DFT results

[RPBE on rescaled r²SCAN geometries] tantalum disilicide (P6222, No. 180), phosphorus trapped by the silicon vacancy, P coordinated by 5 Ta and 7 Si, vacancy formation energy included, P from PH3 releasing H2, removed Si referenced to elemental Si (remark: not checked against measurements): solution energy E_sol excluding zero-point energy = 0.27 eV, ΔE_sol (with r2SCAN ZPE correction) = 0.09 eV
[optB88-vdW//rev-vdW-DF2] reaction Ti(N(CH3)2)3(Cp)* → Ti(N(CH3)2)3* + (Cp)* on Si-terminated C49-TiSi2(021) (axes a < c < b) (remark: the same calculation in rev-vdW-DF2 missed its lab check; only an estimate, as no saddle converged): barrier height from the adsorbed reactant to the transition state = 0.89 eV, ETS − E(gas-phase reactant) = -0.45 eV
[PBEsol ΔSCF on r²SCAN geometries] baddeleyite-type hafnium oxide, magnesium–titanium defect pair (MgHf–TiHf), charge -2, atom: Ti with 7 O at 1.80 to 2.37 Å, part of the defect (remark: such values missed their lab check, which had only other elements): ΔEB(Ti 2p) relative to Ti_Hf (q = 0) = -0.58 eV
[HSE06] Ga on Hf's site near the interface of amorphous HfO2 on amorphous InGa3Zn2O8, 5.8 Å into the amorphous HfO2 from interface 2, at a site bonded to 7 O (remark: one site in one model; this method missed its lab check): one third of the trace of the 17O hyperfine tensor A, atom with the most spin, charge state 0 = -45.9 MHz